Calculated properties

Si: silicon with 1 C, 1 O and 2 Si added, structure 06d617
functional: PBEsol
ΔE vs. initial structure: -0.20 eV